| Formula | Symmetry | Method | Result |
|---|---|---|---|
| CHo₂N₆Si₄ | No. 14 | r²SCAN | mean net atomic charge of Ho from Bader analysis 2.09 e; mean net atomic charge of Si from Bader analysis 3.11 e; mean net atomic charge of C from Bader analysis -2.95 e; mean net atomic charge of N from Bader analysis -2.28 e |
| Ga₂SSc₄ | No. 12 | r²SCAN | average Bader volume per Sc atom 13.3 Å³; average Bader volume per Ga atom 30.5 Å³; average Bader volume per S atom 25.2 Å³ |
| VPt | Pmma | r²SCAN | net magnetization 0.00 μB per atom |
| MoCr2Ni9 | P4/mmm | r²SCAN | lightness (L*) 85; CIELAB a* 0.00; b* -1; C*_ab 1 |
| Am₂O₃Ti | No. 71 | r²SCAN+U | ΔE_f -2.81 eV/atom |
| GaIr₄Sc₅ | No. 123 | r²SCAN | V_zz(Ga) 1.82 ×10²¹ V/m²; (V_xx − V_yy)/V_zz at the Ga site 0.00; absolute value of the nuclear quadrupole coupling constant of gallium 7.54 MHz; highest NQR transition frequency for Ga 3.77 MHz |
| Bi₂MoO₆ | No. 61 | r²SCAN | Bi 6s orbital occupancy per atom 1.8; occupied Bi 6s band center relative to the valence band maximum -7.94 eV; Bi 6p orbital occupancy per atom 1.3; occupied Bi 6p band center relative to the valence band maximum -3.32 eV; Mo 4d orbital occupancy per atom 3.3; occupied Mo 4d band center relative to the valence band maximum -4.36 eV |
| Ba₄Cl₁₀Pu | No. 87 | HSE06 | theoretical E_g 1.95 eV |
| BiFe₂CmO₆ | No. 26 | r²SCAN+U | total magnetization 0.00 μB per formula unit |
| C₁₃H₁₀Cl₂O₃S | No. 2 | HSE06 | theoretical min. direct gap 4.68 eV; bandgap calculated with spin–orbit coupling (SOC) 4.68 eV |
| HgNp₃O₁₂Tl₂ | No. 12 | r²SCAN | net magnetization 0.06 μB per atom |
| LaPt₂Si₃ | No. 139 | r²SCAN | plasma energy 3.85 eV; root-mean-square Fermi velocity 4.27 ×10⁵ m/s; ρ_0λ product 15.3 ×10⁻¹⁶ Ω m²; minimum unscreened plasma frequency 2.82 eV; plasma frequency along the direction where it is highest 4.27 eV; ρλ product along the best axis 12.8 ×10⁻¹⁶ Ω m² |
| BaGa₂Pd₂ | No. 15 | r²SCAN | Ga 4p orbital occupancy per atom 2.3; occupied Ga 4p band center relative to the Fermi level -2.62 eV |
| CoMgRuSn | No. 216 | r²SCAN | mean net atomic charge of Mg from Bader analysis 1.60 e; mean net atomic charge of Co from Bader analysis -0.42 e; mean net atomic charge of Ru from Bader analysis -1.31 e; mean net atomic charge of Sn from Bader analysis 0.14 e |
| F₆SnTc | No. 148 | r²SCAN | distance to the convex hull 1 meV/atom; atomisation energy per atom 4.27 eV/atom; theoretical density 4.24 g cm⁻³; formation energy per atom including spin-orbit coupling -2.412 eV/atom |
| I₈In₂U | No. 12 | r²SCAN+rVV10 | V/N 46.9 Å³ per atom |